Computed values

the reaction Rh(EtCp)(CO)2* + H* → Rh(CO)2* + EtCpH* on Rh(111) precovered with 10.2 H per nm² (1.57 nm² cell, EtCpH: 1-ethylcyclopentadiene) was studied in r2SCAN+rVV10//rev-vdW-DF2 (remark: the same calculation in rev-vdW-DF2 missed its lab check on clean surfaces' barriers; the barrier may be too high, as the path starts above the reactants' lowest state; the clean surface's value is doubtful; the slab's lower magnetic state isn't used; the clean surface's cell may differ in width), where its TS energy shift, covered minus clean surface, gas-referenced equals 1.13 eV. An O atom (bonded to 2 Ga and 1 Zn; 3.68 Å from the defect) at interstitial H (charge +1; as a hydroxyl; nearest metals Zn at 2.4 Å, Zn at 2.4 Å, Zn at 2.5 Å, In at 2.8 Å and Ga at 2.8 Å) in amorphous phase of In-Ga-Zn-O with 1:3:6 cation stoichiometry was studied in LAK on r2SCAN geometries (remark: such values missed their lab check; a learned potential made the glass; includes a lasting rearrangement of the glass), where its C_Q(¹⁷O) equals 4.23 MHz.